LAK on r²SCAN geometries predicts that an O atom (bonded to 4 Zn; 3.77 Å from the defect) at interstitial H (charge -1; as a hydroxyl; nearest metals Zn at 2.4 Å, Ga at 2.4 Å, Zn at 2.5 Å, Zn at 2.7 Å and Zn at 2.7 Å) in amorphous Ga-Zn oxide (Ga:Zn = 1:5) (remark: such values missed their lab check; a learned potential made the glass; metals trap two of the electrons, and in HSE06 such forms are almost never as stable as charge +1; includes a lasting rearrangement of the glass) has a C_Q(¹⁷O) of 2.14 MHz.
PBEsol predicts that the band of the C-H stretch of CH bonded to two C and Ru (4 modes per cell) at the reacting site before the step O-Ru(EtCp)* + N2H4 → O-Ru(NHNH2)* + EtCpH (earlier: Ru(EtCp)(dmpd) binds at O-H and loses dmpd as Hdmpd; dmpd = 2,4-dimethylpentadienyl) on (101) surface of α-cristobalite SiO₂ with 4.9 Q³ silanols/nm² (1.6 nm² per periodic cell) (remark: not checked against measurements; another conformer than in r2SCAN+rVV10; rough, from few k-points) has an IR intensity per cell summed over both in-plane directions of 4.9 km/mol.
r2SCAN predicts that fcc Au with K in place of Au at its Σ7 (321)[-111] symmetric tilt grain boundary (1 K per 0.32 nm² of GB, tension ⊥ GB, 0 K, fixed lateral cell, 44-site bicrystal, min. lateral size 5.1 Å, GB–GB distance 12 Å) (remark: not checked against measurements) has a last normal stress before it first gives way of 5.7 GPa.
transition-state theory with Eckart tunneling on ωB97M-V//ωB97X-D3(BJ) gives the gas-phase protolysis BBr2OH + H2O → BBr(OH)2 + HBr (remark: this method missed its lab check on rates) a common logarithm of the limiting high-pressure reaction probability per collision at 100 °C of -8.7, a common logarithm of the limiting high-pressure reaction probability per collision at 200 °C of -7.8, a common logarithm of the limiting high-pressure reaction probability per collision at 300 °C of -7.2 and a common logarithm of the limiting high-pressure reaction probability per collision at 400 °C of -6.8.
HSE06 ΔSCF on r²SCAN+rVV10 geometries predicts that a C atom (in C2H5; bonded to 3 H and C) of reacted ZnEt2 (split into C2H5Zn (on O) and C2H5 (on Zn)) on ZnO(0001) (wurtzite, hydroxylated, 5.6 bridging OH/nm²) (adsorbed at an areal density of 0.92/nm²) (remark: its lab check passed, but had no case like this; the slab has an unscreened polarization field; the slab's own field lowers the top's lines by roughly 0.2 eV against the substrate's; other products may be lower) has a C 1s core-level binding energy (CLBE, from the surface's pre-adsorption vacuum level, aligned to one measured peak) of 287.67 eV.
CCSD(T)//ωB97X-D3(BJ) gives the protonolysis reaction NiClI(g) + HI(g) → NiI₂(g) + HCl(g) (remark: the same calculation in ωB97M-V missed its lab check on transition metals' reaction enthalpies) an enthalpy of reaction at 298 K of -21.3 kJ/mol.
r²SCAN+rVV10 predicts that the reaction GaBr* + F* + HBr(g) → GaBr2* + HF(g) at a top Ga atom (originally bonded to 5 F) on GaF₃(01-12) at its fivefold site (2.01 nm² slab cell) (remark: not checked against measurements; a state may be metastable) has a ΔE_rxn for the ligand-uptake step of 0.16 eV.
rev-vdW-DF2 gives bond cleavage in adsorbed HCN yielding CH* + N* on the Mo/Si termination of tetragonal MoSi₂(110) a stretched C-N bond length in the TS geometry (bond breaking) of 2.06 Å, an imaginary frequency of the transition state (magnitude, rigid slab) of 413 cm^-1, a net Bader charge on the adsorbate in the activated complex of -2.37 e and a change in forward activation energy on including zero-point energy of -0.10 eV.